Computed values

crystal, space group, case, method, remark, result
Sr4AgCuO8, "C2/m, no. 12", "-4.5% biaxial strain in the (001) plane, other dimensions held", DFT (PBE), doubtful, density of electronic states g(E) within roughly 0.4 eV on either side of the Fermi level 0.272 states/eV per atom
Pt2NiAg2Cu7, "Pmm2, no. 25", "+2% biaxial strain in the (001) plane, other dimensions held", r2SCAN meta-GGA, -, density of electronic states g(E) within roughly 0.4 eV on either side of the Fermi level 0.438 states/eV per atom
Ta2W3CrC6, "Cm, no. 8", -, DFT (PBE), doubtful, density of electronic states g(E) within roughly 0.4 eV on either side of the Fermi level 0.450 states/eV per atom
Zr3Co8Al, "R3m, no. 160", -1.2% uniaxial strain along [0001], DFT (PBE), -, density of electronic states g(E) within roughly 0.4 eV on either side of the Fermi level 1.284 states/eV per atom; spin polarization near EF -33.91 %; largest atomic spin magnetic moment 0.847 Bohr magnetons; energy relative to the unstrained structure 1.087 meV/atom; uniaxial normal stress (compression negative) -1.945 GPa
HfZr2Nb2O10, "R-3m, no. 166", -1% biaxial strain in the (0001) plane, DFT (PBE), doubtful, density of electronic states g(E) within roughly 0.4 eV on either side of the Fermi level 0.514 states/eV per atom
CuNi2O3, "C2/m, no. 12", "-2.4% uniaxial strain along [001], other dimensions held", DFT (PBEsol), -, density of electronic states g(E) within roughly 0.4 eV on either side of the Fermi level 0.470 states/eV per atom; spin polarization near EF -9.33 %; largest atomic spin magnetic moment 1.194 Bohr magnetons; energy relative to the unstrained structure 4.708 meV/atom; uniaxial normal stress (compression negative) -6.673 GPa
HfCd2, "P63/mmc, no. 194", -2% biaxial strain in the (0001) plane, DFT (PBE), -, density of electronic states g(E) within roughly 0.4 eV on either side of the Fermi level 0.949 states/eV per atom; energy relative to the unstrained structure 9.326 meV/atom; average in-plane stress (σxx + σyy)/2 (tensile > 0) -3.810 GPa
InB5P2Sb4, "P3m1, no. 156", on the lattice of InB5As2Sb4, MS2, -, density of electronic states g(E) within roughly 0.4 eV on either side of the Fermi level 0.061 states/eV per atom
VNbC2, "P4/mmm, no. 123", -, DFT (PBE), -, density of electronic states g(E) within roughly 0.4 eV on either side of the Fermi level 0.525 states/eV per atom; total-energy difference E − E(ordered R-3m) 32.49 meV/atom
HfMoSe4, "P-3m1, no. 164", +1.5% biaxial strain in the (0001) plane, rev-vdW-DF2, -, density of electronic states g(E) within roughly 0.4 eV on either side of the Fermi level 0.176 states/eV per atom
HfNb7C2N6, "Pmm2, no. 25", -2.4% biaxial strain in the (100) plane, r2SCAN meta-GGA, -, density of electronic states g(E) within roughly 0.4 eV on either side of the Fermi level 0.399 states/eV per atom; energy relative to the unstrained structure 32.21 meV/atom; average in-plane stress (σxx + σyy)/2 (tensile > 0) -20.32 GPa
Bi8Se3S, P3m1, -, r2SCAN meta-GGA, -, density of electronic states g(E) within roughly 0.4 eV on either side of the Fermi level 0.427 states/eV per atom